Simulation summary

## Li single atom on defective free-standing 1H-WSe2 monolayer with a four-atom vacancy (1 W + 3 neighbouring Se) cut from the upper side
rev-vdW-DF2 on r2SCAN+rVV10 geometries results
remark: not checked against measurements; leaving the opening costs more
energy barrier for penetration through the sheet from above, measured from the landing site: 0.22 eV
permeation barrier through the sheet from the lower side, relative to the adsorption site where the atom lands: 0.13 eV

## one Ag atom on a free-standing 1H-WSe2 monolayer with a top-bottom Se vacancy pair at the closest possible separation
r2SCAN+rVV10 results
remark: not checked against measurements
permeation barrier across the sheet, referenced to the landing site: 3.20 eV